{"compound": "tetragonal Fe7Mn", "space_group": "I4/mmm", "method": "OFR2", "N(E) within ~0.2 eV of E_F [states/eV per atom]": 0.708, "spin polarisation near the Fermi level [%]": 36.71, "maximum local spin moment [μB]": 2.347}
{"compound": "triclinic Mg4S4SeZn", "space_group": "P1", "method": "N12", "calculated E_gap [eV]": 3.1}